DFT results

* PdP<sub>2</sub> in C2/c: r2SCAN mean distance from the Pd site to its 4 nearest neighbours 2.347 Å